Calculated properties

theta-Al2O3, O monovacancy, charge +1, spin 1/2, on the O site with 3 Al at a mean 1.83 Å, about Cs symmetry, nucleus: Al with 3 O at 1.74 to 1.77 Å, with the most spin / DD-PBE0 on HSE06 geometries (remark: this charge is never the stable one) / ²⁷Al CQ: 10.7 MHz / atomic spin population (Voronoi partitioning): 0.427 electrons
wurtzite AlN [P63mc], C on N's site next to a vacancy of N, charge +1, spin 1/2, about Cs symmetry, nucleus: Al with 3 N at 1.83 to 1.85 Å, with the most spin, mean of 2 alike / HSE / ²⁷Al CQ: 23.1 MHz / quadrupolar asymmetry parameter ηQ: 0.13 / atomic spin population (Voronoi partitioning): 0.198 electrons / s-orbital spin population in the atom's PAW sphere: 0.006 electrons / p-projected spin magnetization within the atom's PAW sphere: 0.028 electrons / d-projected spin magnetization within the atom's PAW sphere: 0.007 electrons